Computed values

## K<sub>2</sub>CdSnCl<sub>6</sub> [R3]
r2SCAN+D3(BJ) results
theoretical minimum direct band gap: 3.141 eV

## LaH2Br [R-3m]
revM06 results
theoretical minimum direct band gap: 5.436 eV

## stannite Cu2HgSiTe4 [I-42m], at 3 GPa
PBEsol+D3 results
theoretical minimum direct band gap: 0.182 eV

## CCl<sub>4</sub> [C2/c]
HSE06+D3 results
theoretical minimum direct band gap: 6.314 eV

## TiSnPtS<sub>6</sub> [P3m1]
MS0 results
theoretical minimum direct band gap: 0.817 eV

## Al<sub>2</sub>Si<sub>2</sub>O<sub>7</sub> [Fd-3m]
optB88-vdW results
theoretical minimum direct band gap: 4.512 eV

## Al<sub>6</sub>Se<sub>5</sub>S [P3m1], +3% biaxial strain in the (0001) plane, other dimensions held
GLLB-SC results
theoretical minimum direct band gap: 3.219 eV

## ordered Cu<sub>2</sub>HgSi<sub>0.5</sub>Ge<sub>0.5</sub>S<sub>2</sub>Se<sub>2</sub> [P1]
N12-SX results
theoretical minimum direct band gap: 1.052 eV

## LiTiRhPb [F-43m], on the lattice of LiZrRhPb
hybrid DFT (HSE06) results
theoretical minimum direct band gap: 1.842 eV
G<sub>Hill</sub>: 32.49 GPa
Hill-averaged Young's modulus: 86.98 GPa
c<sub>11</sub>: 125.8 GPa
c<sub>12</sub>: 71.90 GPa
c<sub>44</sub>: 36.80 GPa

## Na<sub>4</sub>WO<sub>5</sub> [I4]
AM05 results
theoretical minimum direct band gap: 3.541 eV

## ordered LiSn<sub>0.5</sub>Ge<sub>0.5</sub>S<sub>2</sub> [Cm]
hybrid DFT (HSE06) results
theoretical minimum direct band gap: 2.865 eV

## Cs<sub>2</sub>NiBrCl<sub>5</sub> [I4mm], +2.4% biaxial strain in the (001) plane
hybrid DFT (HSE06) results
theoretical minimum direct band gap: 1.831 eV
E(ε) − E(0): 1.604 meV/atom
average in-plane stress (σ<sub>xx</sub> + σ<sub>yy</sub>)/2 (tensile > 0): 0.373 GPa